Simulation summary

- NbW₂MoSe₈ [Pmm2]: r2SCAN+rVV10 formation energy -0.73 eV per atom
- Mn₂SeTe [C222]: MACE-MPA-0+D3(BJ) (machine-learned potential) (remark: doubtful) formation energy -0.24 eV per atom
- PbRu₃O₈ [Cmmm]: PBE formation energy -0.95 eV per atom
- SnGeSi [C2/m]: LDA (remark: doubtful: it includes the strain energy of another functional's geometry) formation energy 0.07 eV per atom
- Cd3Al2SnO8 [Cm]: MACE-MPA-0 (machine-learned potential) formation energy -1.96 eV per atom
- HfSnS₄ [Imma]: PBE (remark: doubtful: it includes the strain energy of another functional's geometry) formation energy -0.88 eV per atom
- hafnium germanate [P2₁2₁2]: PBE (remark: doubtful: it includes the strain energy of another functional's geometry) formation energy -2.50 eV per atom
- InBN2 [Pmm2]: PET-MAD-S 1.6 (machine-learned potential) (remark: doubtful: it includes the strain energy of another functional's geometry) formation energy -0.05 eV per atom
- CrBiMoSb₃ [Pm]: r²SCAN (remark: doubtful: it includes the strain energy of another functional's geometry) formation energy 0.13 eV per atom
- K₂V₅O₁₀ [P1]: PBE+U formation energy -2.45 eV per atom
- TiSiC₂ [P3m1], P3m1-ordered, unlike-pair fraction 12%: r²SCAN (remark: doubtful: it includes the strain energy of another functional's geometry) formation energy -0.31 eV per atom
- AgCo2 [P-3m1]: PET-OMat-S (machine-learned potential) formation energy 0.29 eV per atom
- K₄Ni₂O₅ [P2₁/c]: PBE+U formation energy -1.32 eV per atom
- PbCaSb₄O₁₂ [P3̄1m]: MACE-MPA-0 (machine-learned potential) formation energy -1.85 eV per atom
- PtCoSi [F4̄3m]: r²SCAN formation energy -0.50 eV per atom
- SrZr₃O₆ [P4/mmm]: PBEsol formation energy -2.78 eV per atom